crystal  symmetry  system  method  density of states within about 0.4 eV of the Fermi level [states/eV per atom]
La2BiO2  I4/mmm  -  MS1  0.164
W4Mo3C7  P-6m2  Hf substituting for W (site 2 of 2), 25% Hf  WC  0.331
Ge₂HfPd₂Zr  Cm, #8  -  r²SCAN+SOC  0.247
CrB-type nickel monoboride  -  point defect P_B, 1-in-12 replacement  DFT (r2SCAN)  0.351
InSnZn  F-43m, #216  point defect Li_Zn, 1-in-8 replacement  hybrid DFT (HSE06)  0.362
Bi₄Cs₄La₄SSe  Cmmm, #65  -  HSEsol  0.325
L12 Pt₃Ti  -  point defect Zr_Ti, doped with 12.5% zirconium  hybrid DFT (HSE06)  0.301
Ba5Al6  P-6m2  -  DFT (PBEsol)  0.682